Computed values

Compound & Symmetry & System & experiment & Functional & Remark & Result \\
\hline
orthorhombic SrPt3O6 & Cmmm, no. 65 & - & - & r2SCAN & without LO-TO splitting & ω_max(Γ) 671 cm⁻¹ \\
orthorhombic ordered Cd0.8Hg0.2S0.8Te0.2 & Imm2, no. 44 & (001) in-plane biaxial strain of +2% & - & PBEsol & - & lowest ω_opt(Γ) (< 0 if imaginary) 28.89 cm⁻¹ \\
trigonal ordered W0.75Mo0.25STe & P3m1, no. 156 & (0001) in-plane biaxial strain of -2% & - & HISS & - & calculated band gap 0.0 eV \\
cubic ScPdCdZn & F-43m, no. 216 & in the unit cell of ScPdAuZn & - & PBEsol & - & calculated band gap 0.0 eV \\
monoclinic YScO4 & Cm, no. 8 & (010) in-plane biaxial strain of +2% & - & r2SCAN & - & strain-induced change in total energy 6.773 meV per atom; average in-plane normal stress (+ tensile, − compressive) 4.705 GPa \\
tetragonal Ir5Ni & P4/mmm, no. 123 & - & - & HSE06 & - & mean density of states in a window of roughly ±0.4 eV centred on EF 0.676 states/eV per atom \\
tetragonal BaFe2C2 & I4/mmm, no. 139 & (001) in-plane biaxial strain of +1.5% & - & MACE-MPA-0 (machine-learned potential) & - & lowest ω_opt(Γ) (< 0 if imaginary) 54.80 cm⁻¹ \\
tetragonal Mg2CuGaSe4 & I-42m, no. 121 & +1.6% uniaxial deformation along [110] & - & r2SCAN & - & static dielectric constant ε0 9 \\
Ba2SrNiO4 & C2/c & - & - & PBEsol & - & electron effective mass m* 2.63 m₀ \\
hexagonal PdAl2 & P-62m, no. 189 & - & - & PBEsol & - & average volume per atom 15 A^3/atom \\
hexagonal Ni3Ag3Sn2 & P-6m2, no. 187 & - & - & PBEsol & - & calculated band gap 0.0 eV \\
antiperovskite Mn3PtN & Pm-3m & on the lattice of Mn3CuN & - & BEEF-vdW & - & mean density of states in a window of roughly ±0.2 eV centred on EF 0.750 states/eV per atom; spin polarization near the Fermi level 40.16 %; largest local magnetic moment (spin contribution) 3.104 μ_B \\
PtCuAg2 & P4mm & - & - & MACE-MPA-0 (machine-learned potential) & without LO-TO splitting & ω_max(Γ) 191 cm⁻¹ \\
orthorhombic CoRhAs2 & Pmn21, no. 31 & - & - & vdW-DF3-opt2 & - & calculated band gap 0.0 eV \\
triclinic Ta2AgCl12 & P-1, no. 2 & - & - & rVV10 & without LO-TO splitting & ω_max(Γ) 388 cm⁻¹ \\
tetragonal CaAl2S4 & I422, no. 97 & - & - & MACE-MPA-0+D3(BJ) (machine-learned potential) & - & heat of formation -1.5 eV per atom \\
hexagonal ordered ScSe0.5S0.5 & P63/mmc, no. 194 & - & - & MACE-MPA-0 (machine-learned potential) & - & heat of formation -1.8 eV per atom \\
cubic LiSbF6 & Fm-3m, no. 225 & - & - & r2SCAN & without LO-TO splitting & ω_max(Γ) 665 cm⁻¹ \\
tetragonal Ag2ZnI4 & P-42m, no. 111 & - & - & TM & - & harmonic mean of the directional hole effective masses 0.549 m₀ \\
rhombohedral ordered Mg0.2Zn0.8Se0.4Te0.6 & R3m, no. 160 & -2% uniaxial deformation along [1-100] & - & PBEsol & without LO-TO splitting & ω_max(Γ) 304 cm⁻¹ \\
orthorhombic ordered HfGe0.5Si0.5O4 & Cmm2, no. 35 & - & - & PBEsol & - & lowest ω_opt(Γ) (< 0 if imaginary) 77.07 cm⁻¹; relative permittivity εr (electronic contribution, averaged over directions) 4.540; mean long-wavelength refractive index 2.131 \\
chalcopyrite CdSnAs2 & - & - & transverse speed of sound 2.06 km/s, Debye temperature 223 K (from elastic constants) & r2SCAN & - & elastic stiffness c44 35.11 GPa; maximum zone-centre vibrational frequency of the computational cell 226.6 cm⁻¹; Poisson's ratio νH in the Hill approximation 0.299; longitudinal sound speed in the polycrystalline material 4.013 km s⁻¹; transverse acoustic velocity vT in polycrystalline form 2.147 km s⁻¹; ΘD (elastic) 234.1 K \\
orthorhombic YGaTe3 & Cmc21, no. 36 & - & - & DD-PBE0 & - & calculated band gap 1.0 eV \\
tetragonal LaTaPO & P4/nmm, no. 129 & - & - & MACE-MPA-0 (machine-learned potential) & - & average volume per atom 19 A^3/atom \\
rhombohedral KOsF6 & R-3, no. 148 & - & - & HSE06 & - & largest local magnetic moment (spin contribution) 1.726 μ_B \\
ReSi & P213 & - & - & r2SCAN & - & mean density of states in a window of roughly ±0.2 eV centred on EF 0.611 states/eV per atom \\
orthorhombic SrNiPtZn2 & Cmcm, no. 63 & - & - & PBEsol & - & heat of formation -0.4 eV per atom \\
orthorhombic NbAu3 & Pmmn, no. 59 & - & - & PBEsol & - & lowest ω_opt(Γ) (< 0 if imaginary) 61.30 cm⁻¹ \\
hexagonal Ba2SrBr6 & P-62m, no. 189 & - & - & LAK & - & electron effective mass m* 0.55 m₀ \\
hexagonal Hg3SeTe2 & P63mc, no. 186 & - & - & PBEsol & doubtful: two programs disagree under PBEsol; metallic, and in good metals electrons carry most of the heat; the lattice part leaves out scattering by electrons, so may be too high & κl,avg (300 K) 0.793 W/m-K; phonon thermal conductivity along the c-axis at 300 K 0.828 W/m-K; orientation-averaged phonon thermal conductivity at 300 K for isotopically pure material 0.794 W/m-K \\
InNi2Sn & P4/mmm & - & - & PBEsol & - & ρ0λ averaged over transport directions 11.83 10⁻¹⁶ Ω m²; ρλ figure of merit for basal-plane transport 12.22 10⁻¹⁶ Ω m²; out-of-plane (c-axis) ρλ product 11.11 10⁻¹⁶ Ω m²; Poisson's ratio νH in the Hill approximation 0.381; longitudinal sound speed in the polycrystalline material 4.283 km s⁻¹; transverse acoustic velocity vT in polycrystalline form 1.877 km s⁻¹ \\
tetragonal TaSb2 & I4/mmm, no. 139 & - & - & MS1 & - & average volume per atom 21 A^3/atom \\